Calculated properties

Q: What does GGA-PBEsol give for a (11-20)-oriented surface of In2GaN3 (P-3m1, No. 164) (film 9.6 angstroms in thickness) (remark: doubtful: the cells may differ in a second way, such as a distortion that only some of them made, so their differences needn't come from the stated change)?
A: The specific surface energy is 1.45 J/m^2.

Task: estimate the HSE06 hybrid DFT result for a (101)-oriented surface of NaTlO2 (I41/amd, No. 141) (film 4.3 angstroms in thickness).
Answer: specific surface energy 0.42 J/m^2

Task: estimate the HSE06 hybrid DFT result for a (001)-oriented surface of SrAgVTe3 (P21/m, No. 11) (film 9.4 angstroms in thickness) (remark: doubtful: it includes the strain energy of another functional's geometry).
Answer: specific surface energy 0.29 J/m^2

Q: What does vdW-DF3-opt1 give for a (001)-oriented surface of epsilon1-Cu3Ge (film 4.5 angstroms in thickness) (remark: doubtful: it includes the strain energy of another functional's geometry)?
A: The specific surface energy is 1.11 J/m^2.

Task: estimate the r2SCAN meta-GGA result for a (11-20)-oriented surface of IrF3 (R-3c, No. 167) (film 12.4 angstroms in thickness).
Answer: specific surface energy 1.41 J/m^2

Q: What does r2SCAN meta-GGA give for a (110)-oriented surface of Y2ScInN4 (Pmm2, No. 25) (film 8.4 angstroms in thickness)?
A: The specific surface energy is 2.24 J/m^2.

Task: estimate the GGA-PBEsol result for the (110) surface of Ta2MoPd (P4/mmm) (11.4 Å film).
Answer: specific surface energy 2.43 J/m^2

Task: estimate the BEEF-vdW result for a (110)-oriented surface of Ag8In3 (C2/m, No. 12) (film 11.2 angstroms in thickness) (remark: doubtful: it includes the strain energy of another functional's geometry).
Answer: specific surface energy 0.78 J/m^2

Q: What does HSE06 hybrid DFT give for the (001) surface of AuAsTe (C2/m) (6.6 Å film) (remark: doubtful: it includes the strain energy of another functional's geometry)?
A: The specific surface energy is 0.03 J/m^2.

Q: What does r2SCAN+rVV10 give for a (110)-oriented surface of Pb2Ti3O8 (C2/m, No. 12) (film 16.0 angstroms in thickness)?
A: The specific surface energy is 0.77 J/m^2.

Task: estimate the MEAM (force field) result for a (001)-oriented surface of CoNi2 (I41/amd, No. 141) (film 20.7 angstroms in thickness).
Answer: specific surface energy 1.99 J/m^2

Q: What does HSE06 hybrid DFT give for the (100) surface of V3C (Pnma) (8.2 Å film) (remark: doubtful: it includes the strain energy of another functional's geometry)?
A: The specific surface energy is 3.47 J/m^2.

Q: What does PET-MAD-S 1.6 (machine-learned potential) give for a (110)-oriented surface of Pd3Se (Cmcm, No. 63) (film 4.5 angstroms in thickness)?
A: The specific surface energy is 1.07 J/m^2.

Task: estimate the PET-OMAD-S (machine-learned potential) result for the (11-20) surface of HgZn4Te5 (R3m) (6.5 Å film).
Answer: specific surface energy 0.28 J/m^2

Task: estimate the r2SCAN+D4 result for a (11-20)-oriented surface of B4 MgS (film 6.0 angstroms in thickness) (remark: doubtful: it includes the strain energy of another functional's geometry).
Answer: specific surface energy 0.75 J/m^2

Q: What does SG4 give for the (11-20) surface of Y2C electride (R-3m) (5.3 Å film) (remark: doubtful: it includes the strain energy of another functional's geometry)?
A: The specific surface energy is 1.53 J/m^2.

Task: estimate the r2SCAN meta-GGA result for the (101) surface of MgIn2Se4 (I-42m) (10.3 Å film).
Answer: specific surface energy 0.49 J/m^2

Task: estimate the MACE-MPA-0 (machine-learned potential) result for the (11-20) surface of LaScO3 (P-6m2) (11.9 Å film).
Answer: specific surface energy 1.72 J/m^2

Task: estimate the r2SCAN+SOC result for the (100) surface of Cs2NbCl4I2 (I4/mmm) (3.9 Å film) (remark: doubtful: it includes the strain energy of another functional's geometry).
Answer: specific surface energy 0.11 J/m^2

Task: estimate the DFT-LDA result for the (100) surface of ScIn3AlN5 (Imm2) (3.4 Å film) (remark: doubtful: it includes the strain energy of another functional's geometry).
Answer: specific surface energy 1.25 J/m^2

Q: What does r2SCAN+D3(BJ) give for a (10-11)-oriented surface of Be2Zr (P6/mmm, No. 191) (film 9.2 angstroms in thickness) (remark: doubtful: the cells may differ in a second way, such as a distortion that only some of them made, so their differences needn't come from the stated change)?
A: The specific surface energy is 2.14 J/m^2.

Q: What does HSE06 hybrid DFT give for a (110)-oriented surface of Ba4P2O (Cmce, No. 64) (film 16.2 angstroms in thickness)?
A: The specific surface energy is 0.54 J/m^2.

Q: What does r2SCAN meta-GGA give for a (110)-oriented surface of AgAsO3 (C2/m, No. 12) (film 4.1 angstroms in thickness) (remark: doubtful: it includes the strain energy of another functional's geometry)?
A: The specific surface energy is 0.41 J/m^2.

Q: What does PET-OMat-S (machine-learned potential) give for the (001) surface of Ti3ZnAl (Cmcm) (7.8 Å film)?
A: The specific surface energy is 1.65 J/m^2.